1. SiH4 on hydroxylated wurtzite-phase ZnO(0001) carrying 5.6 μ-OH groups per nm², 0.92 intact molecules per nm²: r2SCAN+rVV10 (remark: the slab has an unscreened polarization field; at best metastable, as a reacted form is lower in r2SCAN+rVV10; a bond of the surface opens) shortest bond from adsorbate H to surface Zn 1.70 Å, shortest bond from adsorbate Si to surface O 1.69 Å, largest change in Si-H bond length on adsorption 0.242 Å